First-principles data

When the nearest metal to an H on metal at interstitial H (charge -1) in amorphous InGaZnO4 cooled from the melt at 270 K/ps is calculated with HSE06 ΔSCF on r²SCAN geometries (remark: not checked against measurements; a learned potential made the glass; some sites aren't minima in HSE06; some sites include a lasting rearrangement of the glass; most sites probably have a lower form), the dispersion (1 s.d.) of zinc 2p core-level shifts among the 14 such sites occupied by zinc is 0.35 eV.
We ran r²SCAN ΔSCF on the nearest metal to an H on metal at an O vacancy holding one H (charge +1) in amorphous In-Zn mixed oxide with a molar In-to-Zn ratio of 1:2 (remark: not checked against measurements; a learned potential made the glass; some sites include a lasting rearrangement of the glass) and found that its dispersion (1 s.d.) of zinc 2p core-level shifts among the 5 such sites occupied by zinc is 0.20 eV.
When a random atom in amorphous multicomponent oxide with In, Ga and Zn cations in a mole ratio of 10:1:1 (non-defective) is calculated with HSE06 ΔSCF on r²SCAN geometries (remark: not checked against measurements; a learned potential made the glass), the Zn 2p binding energy shift scatter (1σ, 8 sites) is 0.22 eV, the average Zn 2p binding energy shift of the 5 Zn atoms coordinated by 4 O, with respect to the Zn average in the defect-free film is 0.05 eV and the average Zn 2p binding energy shift of the 3 Zn atoms coordinated by 5 O, with respect to the Zn average in the defect-free film is -0.06 eV.
We ran r²SCAN ΔSCF on the nearest metal to an H on metal at interstitial H (charge -1) in amorphous Ga-Zn mixed oxide with a molar Ga-to-Zn ratio of 1:1 (remark: not checked against measurements; a learned potential made the glass; some sites include a lasting rearrangement of the glass; most sites probably have a lower form) and found that its dispersion (1 s.d.) of zinc 2p core-level shifts among the 6 such sites occupied by zinc is 0.33 eV.
We ran HSE06 ΔSCF on r²SCAN geometries on a metal with a share of the trapped electrons at an O vacancy holding one H (charge -1; with two electrons trapped on metals) in amorphous Ga-Zn mixed oxide with a molar Ga-to-Zn ratio of 1:5 (remark: not checked against measurements; a learned potential made the glass; some sites may ionize in a larger cell; most sites are probably less stable than at charge +1) and found that its dispersion (1 s.d.) of zinc 2p core-level shifts among the 9 such sites occupied by zinc is 0.40 eV.
When the nearest metal to an H on metal at interstitial H (charge -1) in amorphous In-Ga-Zn oxide (In:Ga:Zn = 1:3:2) is calculated with HSE06 ΔSCF on r²SCAN geometries (remark: not checked against measurements; a learned potential made the glass; some sites aren't minima in HSE06; some sites include a lasting rearrangement of the glass; most sites probably have a lower form), the dispersion (1 s.d.) of zinc 2p core-level shifts among the 10 such sites occupied by zinc is 0.26 eV.
We ran HSE06 ΔSCF on r²SCAN geometries on the metal atom (of those within 4 Å) whose 1s level changes most at interstitial H (charge +1) in amorphous multicomponent oxide with In, Ga and Zn cations in a mole ratio of 1:1:4 (remark: not checked against measurements; a learned potential made the glass; some sites include a lasting rearrangement of the glass) and found that its dispersion (1 s.d.) of zinc 2p core-level shifts among the 8 such sites occupied by zinc is 0.47 eV.
When the metal atom (of those within 4 Å) whose 1s level changes most at an O vacancy (charge +2) in amorphous Ga-Zn mixed oxide with a molar Ga-to-Zn ratio of 1:2 is calculated with LAK ΔSCF on r²SCAN geometries (remark: not checked against measurements; a learned potential made the glass; some sites include a lasting rearrangement of the glass), the dispersion (1 s.d.) of zinc 2p core-level shifts among the 6 such sites occupied by zinc is 0.30 eV.
When the metal atom (of those within 4 Å) whose 1s level changes most at interstitial H (charge +1) in amorphous multicomponent oxide with In, Ga and Zn cations in a mole ratio of 1:3:6 is calculated with HSE06 ΔSCF on r²SCAN geometries (remark: not checked against measurements; a learned potential made the glass; some sites aren't minima in HSE06; some sites include a lasting rearrangement of the glass), the dispersion (1 s.d.) of zinc 2p core-level shifts among the 10 such sites occupied by zinc is 0.44 eV.
When the nearest metal to an H on metal at an O vacancy holding one H (charge +1) in amorphous multicomponent oxide with In, Ga and Zn cations in a mole ratio of 3:1:2 is calculated with r²SCAN ΔSCF (remark: not checked against measurements; a learned potential made the glass; some sites include a lasting rearrangement of the glass), the dispersion (1 s.d.) of zinc 2p core-level shifts among the 8 such sites occupied by zinc is 0.18 eV.
When a metal with a share of the trapped electrons at interstitial H (charge -1; with two electrons trapped on metals) in amorphous multicomponent oxide with In, Ga and Zn cations in a mole ratio of 5:1:3 is calculated with HSE06 ΔSCF on r²SCAN geometries (remark: not checked against measurements; a learned potential made the glass; most sites may ionize in a larger cell; most sites include a lasting rearrangement of the glass; most sites are probably less stable than at charge +1), the dispersion (1 s.d.) of zinc 2p core-level shifts among the 5 such sites occupied by zinc is 0.12 eV.
We ran HSE06 ΔSCF on r²SCAN geometries on the nearest metal to an H on metal at an O vacancy holding one H (charge -1; with two electrons trapped on metals) in amorphous In-Ga-Zn oxide (In:Ga:Zn = 1:1:2) (remark: not checked against measurements; a learned potential made the glass; most sites may ionize in a larger cell; most sites include a lasting rearrangement of the glass; most sites are probably less stable than at charge +1) and found that its dispersion (1 s.d.) of zinc 2p core-level shifts among the 7 such sites occupied by zinc is 0.33 eV.
When the metal atom (of those within 4 Å) whose 1s level changes most at interstitial H (charge +1) in amorphous In-Ga-Zn oxide (In:Ga:Zn = 2:1:2) is calculated with r²SCAN ΔSCF (remark: not checked against measurements; a learned potential made the glass; some sites aren't minima in HSE06; some sites include a lasting rearrangement of the glass), the dispersion (1 s.d.) of zinc 2p core-level shifts among the 7 such sites occupied by zinc is 0.22 eV.
When the metal atom (of those within 4 Å) whose 1s level changes most at interstitial H (charge +1) in amorphous In-Zn oxide (In:Zn = 1:5) is calculated with LAK ΔSCF on r²SCAN geometries (remark: not checked against measurements; a learned potential made the glass; most sites include a lasting rearrangement of the glass), the dispersion (1 s.d.) of zinc 2p core-level shifts among the 7 such sites occupied by zinc is 0.23 eV.
When a metal with a share of the trapped electrons at an O vacancy holding one H (charge -1; with two electrons trapped on metals) in amorphous multicomponent oxide with In, Ga and Zn cations in a mole ratio of 4:2:3 is calculated with r²SCAN ΔSCF (remark: not checked against measurements; a learned potential made the glass; most sites may ionize in a larger cell; most sites are probably less stable than at charge +1), the dispersion (1 s.d.) of zinc 2p core-level shifts among the 4 such sites occupied by zinc is 0.21 eV.